Within r2SCAN+rVV10 on r2SCAN geometries, cleavage through a sheet of N on Si sites in the (111) plane of CoSi2 [Fm-3m] (fluorite-type structure, 2.05 N per nm² or 1 per 4 primitive cells of the plane, neutral cell, cut between atomic planes 1.53 Å apart, with Si outermost on both sides) (remark: not checked against measurements; r2SCAN probably overstates the clean faces' magnetism) is found to have a change in the relaxed work of separation per N atom (its segregation energy from the crystal to the new surface, negative if it embrittles) of -1.84 eV, a relative change in the relaxed work of separation (from the pure crystal's) of -15.7 % and a relaxed work of separation (both faces together) of 3.24 J/m².